Calculated properties

Calculations on orthorhombic tantalum hafnium titanium silicide Ta3Hf4TiSi8 (No. 25) with DFT-PBE yield an average DOS within approximately ±0.4 eV of the Fermi level of 0.525 states/eV per atom.

With DFT-r2SCAN, we obtain for cubic rhenium trioxide (remark: doubtful) an average DOS within approximately ±0.4 eV of the Fermi level of 0.249 states/eV per atom.

With DFT-PBEsol, we obtain for a neutral tin monovacancy (site 1 of 3) in trigonal GeSiCSn (No. 156) (simulation box of 36 atoms) an average DOS within approximately ±0.4 eV of the Fermi level of 0.247 states/eV per atom.

With DFT-r2SCAN, we obtain for rhombohedral In2Ga2AsSb3 (No. 160) an average DOS within approximately ±0.4 eV of the Fermi level of 0.058 states/eV per atom.

Calculations on a neutral native carbon interstitial in hexagonal MoSiC2 (No. 186) (simulation box of 32 atoms) with DFT-PBEsol yield an average DOS within approximately ±0.4 eV of the Fermi level of 0.410 states/eV per atom.

Calculations on orthorhombic intermetallic W3Mo (No. 65) with DFT-PBE yield an average DOS within approximately ±0.4 eV of the Fermi level of 0.524 states/eV per atom.

Calculations on VTiO4 (Cmmm) with DFT-PBEsol yield an average DOS within approximately ±0.4 eV of the Fermi level of 0.436 states/eV per atom, a spin polarization near the Fermi level of 90.10 % and a highest spin moment of any atom of 0.923 μ_B.

With DFT-r2SCAN, we obtain for substitutional cobalt on the rhodium site in tetragonal yttrium rhodium silicide YRh2Si2 (No. 139) (1 of 10 replaced) an average DOS within approximately ±0.4 eV of the Fermi level of 0.419 states/eV per atom.

With DFT-PBE, we obtain for substitutional germanium on the gallium site in orthorhombic copper gallium sulfide (No. 31) (25% Ge doping) (remark: doubtful) an average DOS within approximately ±0.4 eV of the Fermi level of 0.236 states/eV per atom.

With rev-vdW-DF2, we obtain for N substituting for S (next to 3 Nb) in TaNbSeSTe2 (P3m1) (1 in 6) an average DOS within approximately ±0.4 eV of the Fermi level of 0.737 states/eV per atom.

Calculations on tetragonal Si2GeC (No. 115) with GFN1-xTB (tight binding) yield an average DOS within approximately ±0.4 eV of the Fermi level of 0.112 states/eV per atom, an arithmetic mean of the Voigt and Reuss shear moduli of 65.97 GPa, a polycrystalline Young's modulus (Hill) of 168.4 GPa, a VRH Poisson's ratio of 0.276, a longitudinal wave speed cL in a polycrystal of 7.714 km/s and a polycrystalline transverse sound velocity of 4.290 km/s.

Calculations on neutral antisite titanium on the cobalt sublattice (site 2 of 2) in hexagonal intermetallic TiMoCo6 (No. 187) (simulation box of 24 atoms) with r2SCAN+rVV10 yield an average DOS within approximately ±0.4 eV of the Fermi level of 0.835 states/eV per atom, a spin polarization near the Fermi level of -23.52 %, a net spin magnetization integrated over the cell of 8.049 μ_B and a highest spin moment of any atom of 0.990 μ_B.